DFT results

Crystal; Symmetry; Case; Functional; Remark; Result; experiment
monoclinic zirconium(IV) oxide (001) surface; -; 10.4 Å film; LDA; doubtful: it includes the strain energy of another functional's geometry; surface energy 2.0 J/m2; ZrO2 (monoclinic, P21/c): mean surface energy = 2.9 J/m² (surface enthalpy, hydrated surface, averaged over facets, calorimetry on nanoparticles)
Sn4As3 (10-11) surface; R-3m; 7.2 Å film; PBE; -; "mean distance to the nearest neighbour 2.779 Å; distance between the film's outermost nuclei 5.983 Å; shortest distance between two atoms 2.722 Å"; -
HfTiGe2Si2; C2; (100) surface, 6.5 Å film; PBE; doubtful: it includes the strain energy of another functional's geometry; surface energy 1.5 J/m2; -
FeB; -; (001) film, about 7 Å thick, with Ga for the outermost B; PBE; -; work function 4.2 eV; -
TiMo (100) surface; Cmmm; 9.5 Å film; PBE; -; surface energy 2.4 J/m2; -
KCrSbAsS7; P1; -; PBE; doubtful: it includes the strain energy of another functional's geometry; energy of mixing from KCrAs2S7 and KCrSb2S7 in the C2 structure 1.263 meV/atom; -
CrFeSb2; P-3m1; -; PBEsol; -; "density of states within about 0.2 eV of the Fermi level 0.785 states/eV per atom; mean Fermi velocity 3.085 10⁵ m/s; spin polarisation near the Fermi level 53.76 %; largest spin moment on one atom 2.624 μB"; -
AuBe5-type ZrNi5; F-43m; Nb replacing Zr (Nb(Zr)), 1 in 4; PBE; -; "lattice constant a 6.676 Å; mean distance from the doped site to its 16 nearest neighbours 2.763 Å; change in volume per atom -1.265 %"; -
PtSSe; P3m1; neutral vacancy on the Pt sublattice (V(Pt)) (site 3 of 4), 36-atom cell; GFN1-xTB (tight binding); -; density of states within about 0.4 eV of the Fermi level 0.380 states/eV per atom; -
niobium(IV) chloride; C2/m; -; MACE-MPA-0+D3(BJ) (machine-learned potential); -; formation energy -1.5 eV/atom; formation enthalpy = -694.5 kJ/mol (298 K)
Ag2Cr3Se6Te; P-62m; -; PBEsol; -; formation energy -0.3 eV/atom; -
HfNb2Zr2N5; Cm; -; SevenNet-0 (machine-learned potential); -; volume 12 Å³/atom; -
AuCu3-type LaPd3 (111) surface; -; 9.8 Å film; PBE; -; "mean distance to the nearest neighbour 2.907 Å; distance between the film's outermost nuclei 7.599 Å; shortest distance between two atoms 2.886 Å"; -
HfAl; P-6m2; -; r2SCAN+D3(BJ)-ATM; -; "density of states within about 0.2 eV of the Fermi level 1.026 states/eV per atom; mean Fermi velocity 3.938 10⁵ m/s"; -
Ta3Cu; Pm-3m; -; PW91; -; "density of states within about 0.2 eV of the Fermi level 1.160 states/eV per atom; mean Fermi velocity 3.849 10⁵ m/s"; -
ZrSiO4; -; (001) film, about 13 Å thick, with S for the outermost O; PBEsol; -; calculated band gap 1.3 eV; -
Mg2HfZrO6; R3; -; PBEsol; -; electron effective mass 2.20 m_e; -
fluorite-type cobalt disilicide (111) surface; Fm-3m; 6.2 Å film; PBEsol; -; work function 5.2 eV; CoSi2 (Fm-3m): work function = 4.4 eV
spinel cadmium indium oxide; -; -; PBE0@PBE; -; calculated band gap 3.0 eV; -
Pt2CdGa3; Pn-3m; -; PBEsol; -; "density 10.72 g/cm³; mean distance to the nearest neighbour 2.616 Å; lattice constant a 6.041 Å; mean distance from Cd to its 4 nearest neighbours 2.616 Å; mean distance from Ga to its 4 nearest neighbours 2.616 Å"; -
WMo3 (100) surface; C2/m; 13.3 Å film; EAM (force field); -; surface energy 2.3 J/m2; -
SnSiGe2; P-4m2; -; SCAN; -; volume 25 Å³/atom; -
LiMnPO4; I-4; (100) surface, 7.2 Å film; LDA; doubtful: it includes the strain energy of another functional's geometry; surface energy 0.8 J/m2; -
W2MoS4Se2; Cm; isolated sheet, 2 layers; PBE+D3(BJ); -; "mean distance to the nearest neighbour 2.432 Å; height between the outermost atoms 9.479 Å; mean spacing of the layers 6.167 Å"; -